ZrHfO4 (Cmmm), substitutional iron impurity at the hafnium site, growth conditions chosen to minimise the dopant's formation energy, chemical potentials of -2.59 eV (Fe) and -9.21 eV (Hf) referenced to the elements by r2SCAN with HSE06 band edges (remark: the host itself is unstable; the chemical potentials are unsure; not checked against measurements) => formation energy with Fermi level at valence band top (charge +1) 0.67 eV, formation energy with Fermi level at valence band top (charge 0) 1.74 eV, formation energy with Fermi level at valence band top (charge -1) 2.94 eV, formation energy with Fermi level at valence band top (charge -2) 6.31 eV, formation energy with Fermi level at valence band top (charge -3) 11.45 eV, formation energy with Fermi level in mid gap 0.29 eV
amorphous mixed oxide of indium, gallium and zinc in the atomic proportions 1:3:2, O atom (bonded to 1 In, 1 Ga and 2 Zn at 1.95 to 2.20 Å), defect-free, melt-quenched sample 3 by r2SCAN with semicore states (remark: such values missed their lab check; a learned potential made the glass) => quadrupole coupling C_Q of ¹⁷O -2.05 MHz